Simulation summary

crystal & space group & functional & resistivity × MFP, worst axis [×10⁻¹⁶ Ω m²] \\
\hline
TiNbAu$_6$ & C2/m & r2SCAN & 20.7 \\